DFT results

r2SCAN+rVV10 predicts that a neutral Se vacancy in V2Se9 [C2/c] (site 8f at 0.06 0.15 0.96, Se-rich) has an unrelaxed E_form of 1.46 eV and a change in net magnetic moment of 0.0 μ_B.
r2SCAN with HSE06 band edges gives Ga on Na's site in Na2Ga2GeO6 [C2/m] (remark: further charges may be stable) a PL FWHM (300 K, hole capture, initial charge 0) of 0.68 eV.
r2SCAN meta-GGA gives the (010) surface of LaAuO₃ [Pbcm, orthorhombic] (terminated by LaO₂ over Au, from the bulk band edges) an E_vac − E_CBM of 3.07 eV.
r2SCAN meta-GGA gives the (110) surface of Ti₈Al [I4/mmm, tetragonal] (terminated by 3 Ti over Ti₂Al) an E_surf of 1.87 J/m^2.